Calculated properties

Crystal  Symmetry  System  Method  Remark  Formation enthalpy [eV/atom]  experimental value
SiGeAs2O  P21, monoclinic  -  DFT-PBEsol  -  -0.54  -
ZrTi9Ge6  Amm2  -  DFT-PBEsol  -  -0.78  -
AuVO2  R-3m  -  DFT-r2SCAN  doubtful: it includes the strain energy of another functional's geometry  -1.71  -
CdGeO2  Pnma  -  r2SCAN+rVV10  doubtful: it includes the strain energy of another functional's geometry  -1.16  -
TaNb2SbO10  Pm  -  DFT-r2SCAN  -  -2.60  -
Ni-In-Sn compound NiInSn  Amm2, orthorhombic  -  DFT-PBE  doubtful: it includes the strain energy of another functional's geometry  -0.03  -
L12 trinickel silicide  -  -  DFT-PBEsol  -  -0.53  formation enthalpy = -148.5 kJ/mol (L12)
Ca2BiNbO6  P4/mmm  -  DFT-PBEsol  doubtful: it includes the strain energy of another functional's geometry  -2.20  -
Cs2Tl2Br3Cl3  Fmm2, orthorhombic  -  DFT-PBEsol  -  -1.30  -
InCuO (indium copper oxide)  Pma2, orthorhombic  -  DFT (LDA)  doubtful: it includes the strain energy of another functional's geometry  -0.52  -
HfCoB  P-62m  -  DFT-PBEsol  -  -0.73  -
MnBi2Te4 (manganese bismuth telluride)  R-3m, rhombohedral  -  optB88-vdW  -  -0.18  -
SnSSe  C2, monoclinic  atomic ordering with C2 symmetry  MACE-MPA-0 (machine-learned potential)  -  -0.32  -
ordered Sc0.5Al0.5N  Cm, monoclinic  -  SevenNet-l3i5 (machine-learned potential)  -  -1.49  -
Li3GeC2  Imm2, orthorhombic  -  PET-MAD-S 1.6 (machine-learned potential)  -  0.27  -
ordered Sn0.75Si0.25Se2  P-3m1, trigonal  -  PET-OMat-S (machine-learned potential)  doubtful: it includes the strain energy of another functional's geometry  -0.28  -